First-principles data

## MgScNi4 (F-43m), Co substituting for Ni, 1 in 16
r2SCAN meta-GGA results
substitution energy: 0.5 eV

## tetragonal Rh<sub>2</sub>NiGa<sub>3</sub> (P4/mmm, No. 123), substitutional aluminum impurity at the gallium site (Al<sub>Ga</sub>) (14-fold site), 1 in 12
r2SCAN meta-GGA results
substitution energy: -0.8 eV

## KSnF3 (P21/m), Sr substituting for K, 1 in 6
r2SCAN meta-GGA results
substitution energy: -1.0 eV

## tetragonal La<sub>2</sub>Ir<sub>3</sub>CoSi<sub>4</sub> (P-4m2, No. 115), substitutional barium impurity at the lanthanum site (Ba<sub>La</sub>), 1 in 6
vdW-DF2 results
remark: doubtful: it includes the strain energy of another functional's geometry
substitution energy: 1.1 eV

## stannite Cu2CdSiTe4 (I-42m), Re substituting for Cd, 1 in 4
r2SCAN meta-GGA results
substitution energy: 4.0 eV

## monoclinic HgZnTe<sub>2</sub> (P2, No. 3), substitutional lithium impurity at the zinc site (Li<sub>Zn</sub>) (site 2 of 2), 1 in 6
SG4 results
remark: doubtful: it includes the strain energy of another functional's geometry
substitution energy: -0.2 eV

## MgCd5S2Se4 (R3), P substituting for Se (next to 3 Cd and 1 Mg), 1 in 8
DFT (PBEsol) results
substitution energy: 2.3 eV

## cubic NaCrF<sub>6</sub> (Fm-3m, No. 225), substitutional calcium impurity at the sodium site (Ca<sub>Na</sub>), 1 in 4
r²SCAN+rVV10 results
remark: doubtful: the run may have ended in a false, metastable or unconverged electronic or spin state
substitution energy: -5.9 eV

## HfSn3S7Te (P3m1), In substituting for Hf, 1 in 4
optB86b-vdW results
remark: doubtful: it includes the strain energy of another functional's geometry
substitution energy: 4.2 eV

## Ag4CdGe2S7 (Cc), Si substituting for S (site 7 of 7), 1 in 14
r2SCAN meta-GGA results
substitution energy: 2.5 eV

## Al5BN3As3 (P3m1), Si substituting for As (site 3 of 3), 1 in 12
r²SCAN+SOC results
substitution energy: 1.2 eV

## rhombohedral Sr<sub>2</sub>CuO<sub>2</sub>Br (R-3m, No. 166), substitutional tellurium impurity at the bromine site (Te<sub>Br</sub>), 1 in 4
HSE06 hybrid DFT results
remark: doubtful: it includes the strain energy of another functional's geometry
substitution energy: 3.5 eV

## cubic Ti<sub>6</sub>Pt<sub>7</sub>Al<sub>16</sub> (Fm-3m, No. 225), substitutional hafnium impurity at the titanium site (Hf<sub>Ti</sub>), 1 in 6
AM05 results
remark: doubtful: it includes the strain energy of another functional's geometry
substitution energy: -0.3 eV

## Ti3Ta2NbRu6 (P4mm), Mo substituting for Ta (site 2 of 2), 1 in 4
SevenNet-l3i5 (machine-learned potential) results
substitution energy: 0.7 eV

## K3ZnF6 (I4/m), Cs substituting for K (8-fold site), 1 in 9
r²SCAN+D3(BJ)-ATM+SOC results
substitution energy: 0.0 eV

## trigonal Na<sub>3</sub>Ba<sub>3</sub>SbBi<sub>2</sub> (P31m, No. 157), substitutional rubidium impurity at the barium site (Rb<sub>Ba</sub>), 1 in 9
vdW-DF3-opt2 results
substitution energy: 1.6 eV

## tetragonal PtS (P4<sub>2</sub>/m, No. 84), substitutional iodine impurity at the sulfur site (I<sub>S</sub>), 1 in 16
AM05 results
remark: doubtful: it includes the strain energy of another functional's geometry
substitution energy: 2.2 eV

## trigonal Sc<sub>3</sub>Co<sub>8</sub>Sn (P3m1, No. 156), substitutional zinc impurity at the cobalt site (Zn<sub>Co</sub>) (site 1 of 4), 1 in 24
DFT (PBEsol) results
substitution energy: 0.2 eV

## orthorhombic In<sub>5</sub>GaP<sub>2</sub>Sb<sub>4</sub> (Pmm2, No. 25), substitutional tin impurity at the indium site (Sn<sub>In</sub>) (site 4 of 5), 1 in 10
HSE06 hybrid DFT results
remark: doubtful
substitution energy: 1.0 eV

## monoclinic In<sub>3</sub>GaSe<sub>4</sub> (Cm, No. 8), substitutional germanium impurity at the indium site (Ge<sub>In</sub>) (site 3 of 3), 1 in 12
rVV10 results
remark: doubtful: it relaxed to a cell whose proportions differ from the given one's by over 8%
substitution energy: 1.0 eV

## Nb4O5 (P42/nmc), F substituting for O (site 1 of 2), 1 in 20
SevenNet-0 (machine-learned potential) results
substitution energy: 0.0 eV

## orthorhombic MgCdZn<sub>2</sub>Te<sub>4</sub> (Amm2, No. 38), substitutional gallium impurity at the zinc site (Ga<sub>Zn</sub>), 1 in 8
HSE06 hybrid DFT results
remark: doubtful: it includes the strain energy of another functional's geometry
substitution energy: 1.3 eV

## tetragonal Ba<sub>3</sub>In<sub>2</sub>O<sub>5</sub>Se (P4/mmm, No. 123), substitutional phosphorus impurity at the selenium site (P<sub>Se</sub>), 1 in 4
DFT (PBEsol) results
substitution energy: 3.0 eV

## orthorhombic In<sub>4</sub>Ga<sub>3</sub>P<sub>6</sub>As (Imm2, No. 44), substitutional tin impurity at the phosphorus site (Sn<sub>P</sub>) (site 6 of 6), 1 in 12
HSE06 hybrid DFT results
remark: doubtful: it includes the strain energy of another functional's geometry
substitution energy: 1.9 eV